[PET-OMat-S+D3(BJ) (machine-learned potential)] MgI₂, sheet: lowest q = 0 optical phonon frequency ν_opt (minus sign if imaginary) = 62.19 cm⁻¹
[GGA-PBEsol] ordered ZnGa₀.₅Al₁.₅O₄ in R3̄m, No. 166, with the lattice vectors of Zn₂InAl₃O₈ (remark: without LO-TO splitting): highest Γ-point phonon frequency = 681 cm⁻¹
[GGA-PBE] AlScGaInO₆ in Cm, No. 8, +3% uniaxial deformation along [010]: energy relative to the unstrained structure = 7.523 meV atom⁻¹, uniaxial stress (+ tensile, − compressive) = 6.642 GPa
[GLLB-SC] Cd₂Ca₂SbAsI₂ in Fmm2, No. 42, shear strain of +3.6% between the [001] and [100] directions: calculated E_g = 2.3 eV
[GGA-PBEsol] Cu₃PS₂Se₂ in C2, No. 5: lowest q = 0 optical phonon frequency ν_opt (minus sign if imaginary) = 60.78 cm⁻¹
[r²SCAN] Co₆TaTi in P4/mmm, No. 123 (remark: doubtful: it includes the strain energy of another functional's geometry): formation energy per atom = -0.1 eV atom⁻¹
[r²SCAN] GeSiO4 in F-43m (remark: doubtful): directional harmonic mean hole mass ⟨1/m_h*⟩⁻¹ = 1.720 m_0
[vdW-DF-C09] wurtzite SiGe in P63mc, -4.5% uniaxial strain along [11-20], other dimensions held: lowest q = 0 optical phonon frequency ν_opt (minus sign if imaginary) = 65.99 cm⁻¹